Formula; System; Functional; Remark; Result
complex of an O vacancy with extra H and F near the SiO2/InGaZnO4 interface (both amorphous, model 2); 3.2 Å into the amorphous InGaZnO4 from interface 1; r2SCAN meta-GGA; "one site in one model; this method missed its lab check"; "bond length O-H (q = +2) 0.986 angstrom; harmonic wavenumber of the O-H stretching vibration for charge state +2 3348 cm⁻¹; anharmonic O-H stretch LVM frequency, charge state +2 3050 cm⁻¹; harmonic O-D stretch wavenumber at charge state +2 2437 cm⁻¹; anharmonic O-D stretch wavenumber at charge state +2 2282 cm⁻¹"
an O vacancy with added H near the interface of amorphous HfO2 on amorphous In3GaZn2O8; 0.5 Å into the amorphous In3GaZn2O8 from interface 2; r2SCAN meta-GGA; "one site in one model; the passivant doesn't stay bonded at the defect; this method missed its lab check"; "bond length O-H (q = +3) 0.997 angstrom; harmonic wavenumber of the O-H stretching vibration for charge state +3 3067 cm⁻¹; anharmonic O-H stretch LVM frequency, charge state +3 2645 cm⁻¹; harmonic O-D stretch wavenumber at charge state +3 2233 cm⁻¹; anharmonic O-D stretch wavenumber at charge state +3 2017 cm⁻¹"
O vacancy with added H near the amorphous Al2O3/amorphous In3GaZn2O8 interface; 1.3 Å into the amorphous In3GaZn2O8 from interface 1; r2SCAN meta-GGA; "one site in one model; the passivant doesn't stay bonded at the defect; this method missed its lab check"; "bond length O-H (q = +3) 1.010 angstrom; harmonic wavenumber of the O-H stretching vibration for charge state +3 2837 cm⁻¹; anharmonic O-H stretch LVM frequency, charge state +3 2338 cm⁻¹; harmonic O-D stretch wavenumber at charge state +3 2065 cm⁻¹; anharmonic O-D stretch wavenumber at charge state +3 1811 cm⁻¹"
O vacancy with added H near the amorphous Al2O3/amorphous InGaZnO4 interface; 6.6 Å into the amorphous InGaZnO4 from interface 2; r2SCAN meta-GGA; "one site in one model; the passivant doesn't stay bonded at the defect; this method missed its lab check"; "bond length O-H (q = +3) 0.997 angstrom; harmonic wavenumber of the O-H stretching vibration for charge state +3 3103 cm⁻¹; anharmonic O-H stretch LVM frequency, charge state +3 2756 cm⁻¹; harmonic O-D stretch wavenumber at charge state +3 2259 cm⁻¹; anharmonic O-D stretch wavenumber at charge state +3 2077 cm⁻¹"